Simulation summary

compound & symmetry & method & result \\
\hline
β-brass (ZnCu) & #221 & DFT (PBEsol) & density of states within about 0.2 eV of the Fermi level 0.245 states/eV per atom; mean Fermi velocity 13.53 10⁵ m/s \\
Sn3PtS6Se2 & C2/m & r²SCAN+rVV10 & lattice constant a 24.12 Å; lattice constant b 3.677 Å; lattice constant c 6.353 Å; density 5.507 g/cm³; mean distance to the nearest neighbour 2.519 Å; β of the conventional cell 105.2 ° \\